Computed values

formula & case & functional & remark & initial-state Ga 1s binding energy relative to the average for gallium in the defect-free film [eV] & initial-state ΔBE(Ga 1s) vs. the same atom without the defect [eV] \\
\hline
amorphous InGaZnO4 & Ga atom (bonded to 5 O; 3.79 Å from the defect) at interstitial H (charge -1; as H on metal; nearest metals Zn at 1.6 Å, In at 2.0 Å, Zn at 2.5 Å, Zn at 2.5 Å and Ga at 3.0 Å) & r2SCAN & not checked against measurements; a learned potential made the glass; usually not the lowest form at this charge; without the cell's charged background, about 0.2 eV higher per unit of positive charge; with the core hole its sign may differ & 0.11 & -0.24 \\